Calculated properties

formula	symmetry	system	functional	remark	result
amorphous indium gallium zinc oxide with an atomic ratio of In:Ga:Zn = 2:1:2	-	H atom (of a hydroxyl; nearest O at 0.991 and 1.71 Å; its O has Zn at 2.02 Å (which has 5 O), In at 2.33 Å (5 O), In at 2.33 Å (5 O)) at interstitial H (charge -1; as a hydroxyl; nearest metals Zn at 2.5 Å, In at 2.7 Å, In at 2.8 Å, In at 3.0 Å and Zn at 3.1 Å)	HSE06 on r²SCAN geometries	such values missed their lab check, which had only other elements; a learned potential made the glass; metals trap two of the electrons, and in HSE06 such forms are almost never as stable as charge +1; includes a lasting rearrangement of the glass	²H quadrupole coupling C_Q (eQV_zz/h) 0.220 MHz; quadrupole asymmetry parameter η 0.03
GB diffusion of O in the Σ5 (310)[001] symmetric tilt GB of fcc Ag	-	-	RPBE	the same calculation in r2SCAN missed its lab check	migration activation energy E_m of the O interstitial along [001] 0.25 eV; migration activation energy E_m of the O interstitial along [1-30] 0.53 eV
cubic zinc-blende AlN with 8.33% of the cations substituted by Mg and 8.33% by Sn	-	stress-free, one quasi-random Al40Mg4Sn4N48 cell	r2SCAN	not checked against measurements	a 4.442 angstrom
CuAl2	I4/mcm	randomly placed Ge atoms on Al sites, 11.9 per 100 lattice sites, or 18% of the Al sites, atoms at rest, averaged over directions	r²SCAN + Kubo-Greenwood on PBEsol geometries	-	residual electrical resistivity 14.8 uOhm cm; residual resistivity per unit defect concentration 1.2 μΩ cm per % of sites
WSe2	-	recoiling Se atom, 2H polytype, bonded to 3 W, 150-atom cell at 0 K, at r2SCAN+rVV10's lattice, kicked about 3° off [10-10], 65° from pointing at a bonded neighbour, on a line that passes 1.5 Å from the W atom 3.9 Å ahead	r²SCAN molecular dynamics	-	highest kinetic energy reached by any atom except the primary knock-on atom after a recoil of 6.91 eV 1.2 eV; highest kinetic energy reached by any atom except the primary knock-on atom after a recoil of 9.95 eV 1.2 eV; highest kinetic energy reached by any atom except the primary knock-on atom after a recoil of 11.9 eV 1.3 eV; highest kinetic energy reached by any atom except the primary knock-on atom after a recoil of 14.3 eV 2.5 eV; highest kinetic energy reached by any atom except the primary knock-on atom after a recoil of 17.2 eV 2.6 eV; highest kinetic energy reached by any atom except the primary knock-on atom after a recoil of 20.6 eV 3.5 eV
clean Cu(100)	-	ordered monolayer of the phosphonic acid C12H24F3O3P (R-PO(OH)2 → RPO3H* + ½ H2, R = 12,12,12-trifluorododecyl), 4.51 molecules per nm², 2 per cell	BEEF-vdW on rev-vdW-DF2 geometries	this kind of calculation missed its lab check; such changes were mostly too negative	work function shift relative to the uncoated surface 0.87 eV
calcium difluoride	Fm-3m	fluorine-site oxygen, net spin 1 μB at charge +2 and 0 μB at charge +1	r2SCAN	one charge would lose its carrier to a band; from an extrapolated curve; such barriers missed their lab check, and real ones can be far lower	classical activation energy for hole capture at charge +1, from the CC diagram 0.54 eV; Marcus hole-capture barrier, q = +1 0.57 eV
hexagonal lanthanum(III) oxide	-	lanthanum-site yttrium complexed with the oxygen vacancy, in its lowest form at each charge	r2SCAN	the supercell may bias an open shell's anisotropy; not checked against measurements	lowest principal value of the elastic dipole tensor for q = +1, E_F = E_VBM (positive = expansive) -3.0 eV; middle principal elastic dipole moment at charge +1, Fermi level at VBM (sign convention: positive expands the crystal) -1.9 eV; largest elastic dipole eigenvalue at charge +1, Fermi energy at the valence-band maximum (positive if the lattice expands) -1.0 eV
α-cristobalite SiO2(101) with 4.9 single silanols per nm²	-	etch step (*NH)(*O)2SiF + HF(g) + NH3(g) → (*NH)(*O)SiF2 + *OH + NH3(g) (HF breaking the Si-O back bond, with NH3 as the proton's relay; NH in place of one of the site's O neighbours), 1.63 nm² cell	transition-state theory on HSE06-D3(BJ)//r²SCAN+rVV10 with a ωB97M-V cluster correction	r2SCAN+rVV10 missed its lab check on barriers; a barrierless path may exist; a proton is already shared or passed in the adsorbed state; the products lie above the transition state; the saddle may be that of another motion	common logarithm of the rate coefficient in s⁻¹ for crossing the barrier from the adsorbed state at 250 °C 2.6; common logarithm of the rate coefficient in s⁻¹ for crossing the barrier from the adsorbed state at 600 °C 7.1
hafnium monocarbide	Fm-3m	interstitial cobalt diffusion	optB86b-vdW on r²SCAN geometries	not checked against measurements	3D migration barrier 0.76 eV; transition-state solution energy of Co, highest saddle, vs. elemental bulk Co 6.55 eV
SiH2CH3 adsorbed on Si-terminated tetragonal WSi2(112) precovered with 12.9 O per nm²	-	1.24 nm² cell	r²SCAN+rVV10//rev-vdW-DF2	the same calculation in rev-vdW-DF2 missed its lab check on clean surfaces; the surface itself rearranges; may include a further rebuilding of the surface	formation energy E_f with respect to gaseous CH4, SiH4 and H2 -0.02 eV
amorphous indium gallium zinc oxide with an atomic ratio of In:Ga:Zn = 1:3:2	-	Zn atom (bonded to 4 O at 1.94 to 2.15 Å), defect-free, quenched sample 8	r2SCAN	such values missed their lab check; a learned potential made the glass	electric quadrupole interaction constant C_Q(⁶⁷Zn) 23.3 MHz; quadrupole asymmetry parameter η 0.32
InGaZnO4 (amorphous, quench rate = 3 K/ps)	-	O atom (bonded to 1 In, 1 Ga and 2 Zn; 2.91 Å from the defect) at an O vacancy (charge +2; the missing O was bonded to 2 In, 1 Ga and 1 Zn; nearest metals Zn at 2.3 Å, Ga at 2.3 Å, In at 2.4 Å, In at 2.4 Å and Zn at 3.7 Å)	r2SCAN	such values missed their lab check; a learned potential made the glass	NQCC C_Q for ¹⁷O -2.48 MHz; quadrupole asymmetry parameter η 0.66
Sn-substituted GaAs (F-43m, As-site dopant fraction 6.25%, dopant concentration 1.4×10²¹ cm⁻³)	-	periodic array of neutral dopants, at the undoped r2SCAN lattice, no spin-orbit coupling	TASK on r²SCAN geometries	not checked against measurements	ΔE on doping of the lowest split VBM level -0.718 eV; spectral weight (SW) of the lowest of the levels split from the top of the valence band 18 %; energy of the second-lowest VBM-derived level in the doped crystal relative to the undoped VBM 0.397 eV; spectral weight of the second-lowest sublevel of the split valence band edge 80 %
the product complex of the gas-phase ligand exchange Cu(iPr-amd) + TiCl4 → CuCl + Ti(iPr-amd)Cl3	-	singlet; iPr-amd: N,N'-diisopropylacetamidinate	ωB97M-V//ωB97X-D3(BJ)	not checked against measurements	relative enthalpy at 298 K (vs. separated reactants) -231.7 kJ/mol
(01-12) surface of α-AlF3 at its hexacoordinate site	-	reaction AlCl2* + F* → Al vacancy + AlFCl2(g) at a top Al atom (originally bonded to 6 F), 1.92 nm² cell	ωB97M-V//r²SCAN+rVV10	not checked against measurements; a state may be metastable	E_des of the etch product 4.79 eV
rocksalt-structured Al0.67Sc0.33N with 2.08% of its cation sites taken by Zn and 2.08% by Ti	-	stress-free, one quasi-random Al30Sc16TiZnN48 cell	r²SCAN+rVV10	-	volume per cation 18.82 Å³
titanium disilicide	Fddd	added Cl atom, having taken the site of one Si, which it pushed off, with a the shortest axis and c the longest	r²SCAN + defect scattering theory	not checked against measurements; less reliable, as a host atom has left its site	direction-averaged residual resistivity per atomic percent in the dilute limit 20.9 μΩ cm per at.%; a-axis residual resistivity per atomic percent in the dilute limit 16.6 μΩ cm per at.%; b-axis residual resistivity per atomic percent in the dilute limit 23.5 μΩ cm per at.%; Δρ_0,c per at.% in the dilute limit 22.6 μΩ cm per at.%
V_O near the SiO2/4H-SiC interface, polar (0001) and (000-1) faces	-	3.5 Å into the amorphous SiO2 from interface 1, the Si face, (0001), of 4H-SiC against SiO2, total charge 0, reaction: Si-Si + a free H atom → Si• + H-Si, or a bridge of H	LC-ωPBE	one path at one site in one model; the products have a lower arrangement; not checked against measurements	reverse activation energy 2.15 eV
AlEt3 adsorbed on fluorinated rutile TiO2(110), with 5.2 terminal F and 5.2 bridging F per nm²	-	coverage 0.87 per nm², reacted: split into AlC2H5 (on F and O) and C4H10 (unbound), 2 Al-C bonds opened and 1 C-C bond formed	RPBE-D3//r²SCAN+rVV10	not checked against measurements; depends on the slab's thickness; counts from the monomer, though the vapour can be largely dimers; the surface is metastable, as it has a lower form; other products may be lower	adsorption energy of the reacted state relative to the gas-phase molecule (negative if exothermic) -4.94 eV
bare monoclinic HfO2(001)	-	ordered monolayer of the phosphonic acid C11H23O3P (R-PO(OH)2 → RPO3H* + H*, R = undec-10-enyl, H* on a surface anion), 3.79 molecules per nm², 1 per cell	rev-vdW-DF2	this kind of calculation missed its lab check; such tilts were far too large; includes a rearrangement of the surface	chain tilt θ_t away from the perpendicular to the surface 49 deg
ferroelectric LiTaO3	R3c	Ag on Ta's site	r²SCAN with HSE06 band edges	-	zero-phonon line for hole capture in charge state -3 2.78 eV; lattice relaxation energy for hole capture by the -3 charge state 0.89 eV; mean phonon energy ħω for hole capture at q = -3 77 meV; lower bound on the Huang–Rhys factor S for hole capture in charge state -3 11.6; classical barrier ΔE_b for non-radiative hole capture in the -3 charge state 1.01 eV; emission FWHM at room temperature for hole capture in charge state -3 0.65 eV
nickel disilicide	Fm-3m	gallium interstitial	optB86b-vdW on r²SCAN geometries	not checked against measurements; it pushes an atom of Si off its site	solution energy of Ga relative to bulk Ga 3.64 eV
W/o-Hf0.5Zr0.5O2/W stack in short circuit ((001)-oriented Pca2_1 film, (110)-oriented metal)	-	8 cation planes thick, ordered alloy, bcc W strained to fit the film, abrupt single-domain model, polarization counted from cubic fluorite, with V in place of all the outermost cations and 1/2 O added for each outermost cation at its top interface	r²SCAN+rVV10	not checked against measurements; sensitive to spin; such voltages were far off in lab checks, mostly with the wrong sign	internal bias voltage at zero displacement field (top minus bottom electron barrier height) 0.42 V